Task: estimate the DFT-LDA result for a two-dimensional structure of ZrAsBr (-1.2% in-plane uniaxial strain perpendicular to the shortest lattice vector) (remark: doubtful).
Answer: E_vac − E_CBM 3.77 eV

Task: estimate the GGA-PBEsol result for KBiHf2O6 (No. 38) (initial symmetry: Cm (No. 8)).
Answer: heat of formation -2.80 eV atom⁻¹